First-principles data

Crystal	Symmetry	Case	Functional	Result
Ca<sub>3</sub>Mo<sub>2</sub>O<sub>14</sub>Si<sub>4</sub>	C2/c, #15	-	r2SCAN+U	Mo 4d PDOS per atom integrated over occupied states 4.1; DOS-weighted average of E − E<sub>VBM</sub> over occupied Mo 4d states -3.05 eV; Si 3p PDOS per atom integrated over occupied states 0.9; DOS-weighted average of E − E<sub>VBM</sub> over occupied Si 3p states -6.85 eV; O 2p PDOS per atom integrated over occupied states 5.2; DOS-weighted average of E − E<sub>VBM</sub> over occupied O 2p states -4.89 eV
Ca<sub>5</sub>Ni<sub>2</sub>Sb	I4/mcm, #140	-	r²SCAN	Fermi-level density of states g(E<sub>F</sub>) in the presence of SOC 0.51 per eV per atom
Ba<sub>2</sub>K<sub>3</sub>O<sub>6</sub>Ru	C2/m, #12	-	r²SCAN	electron effective mass along a 4.0 m0
Ag<sub>4</sub>Au<sub>5</sub>Pd<sub>4</sub>	I4/m, #87	-	r²SCAN	ρλ figure of merit along the worst transport axis 16.0 ×10⁻¹⁶ Ω m²
Br<sub>8</sub>Ca<sub>2</sub>NpRb	P2/m, #10	-	r2SCAN+U	Bader volume averaged over Rb sites 27.7 Å^3; Bader volume averaged over Ca sites 14.6 Å^3; Bader volume averaged over Np sites 22.5 Å^3; Bader volume averaged over Br sites 43.5 Å^3
GaNSbY<sub>4</sub>	Cmcm, #63	-	r²SCAN	Bader volume averaged over Y sites 17.2 Å^3; Bader volume averaged over Ga sites 40.6 Å^3; Bader volume averaged over Sb sites 43.5 Å^3; Bader volume averaged over N sites 15.3 Å^3
Ge<sub>2</sub>Ru<sub>2</sub>Tb	I4/mmm, #139	Ru-99 Moessbauer spectrometry	r²SCAN	ruthenium isomer shift referenced to metallic ruthenium -0.45 mm/s; Ru Mössbauer quadrupole coupling constant e²qQ 0.35 mm/s; Ru-site V<sub>zz</sub> 4.54 ×10²¹ V/m²; Ru quadrupolar asymmetry parameter η<sub>Q</sub> 0.00
MgTi4SnC2	P-6m2	-	r²SCAN	plasma frequency 3.32 eV; rms electron group velocity at E<sub>F</sub> 4.29 ×10⁵ m/s; electrical resistivity times electron MFP 19.8 ×10⁻¹⁶ Ω m²; minimum plasma frequency 1.41 eV; plasma frequency along the direction where it is highest 3.94 eV; ρλ along the most favorable axis 14.2 ×10⁻¹⁶ Ω m²